Calculated properties

DFT (PBEsol) run on AlNi₆Nb [P6̄m2, hexagonal] (remark: without LO-TO splitting) finished: highest zone-center phonon = 320 cm⁻¹
hybrid DFT (HSE06) run on ordered ZnS₀.₆Te₀.₄ [C2, monoclinic] finished: computed band gap = 2.5 eV
DFT (r2SCAN) run on BeBa₃N₂O [P4/mmm, tetragonal] finished: formation energy = -1.4 eV per atom
r2SCAN+SOC run on Nb3AlC2 [P63/mmc] finished: density of states within about 0.4 eV of the Fermi level = 0.264 states/eV per atom